Calculated properties

## CdZn3Be4Se8 (P-42m), carriers: holes
HSE06 with spin-orbit coupling where it matters, averaged at 300 K, over all directions results
average hole effective mass (HSE06): 0.52 mₑ

## BaMgSbF (P4/nmm)
HSE06 with spin-orbit coupling where it matters, averaged at 300 K, over all directions results
average hole effective mass (HSE06): 0.59 mₑ

## ordered ZnTe0.75Se0.25 (P-43m, No. 215)
HSE06 with spin-orbit coupling where it matters, averaged at 300 K, over all directions results
average hole effective mass (HSE06): 0.49 mₑ

## ordered Ga0.75Al0.25N (Pmn21, No. 31), carriers: holes
HSE06 with spin-orbit coupling where it matters, averaged at 300 K, over all directions results
average hole effective mass (HSE06): 1.61 mₑ

## Th2N2Te (P42/nmc)
HSE06 with spin-orbit coupling where it matters, averaged at 300 K, over all directions results
average hole effective mass (HSE06): 0.89 mₑ

## Cu2CdGeSeS3 (Cm, No. 8)
HSE06 with spin-orbit coupling where it matters, averaged at 300 K, over all directions results
average hole effective mass (HSE06): 0.80 mₑ

## AgSnBr3 (R3c)
HSE06 with spin-orbit coupling where it matters, averaged at 300 K, over all directions results
average hole effective mass (HSE06): 1.18 mₑ